Calculated properties

We ran HSE06 with spin–orbit coupling on holes in C6H5NO7PbS (P-1) and found that its highest power factor over relaxation time (900 K) is 15 ×10¹⁰ W/(m K² s).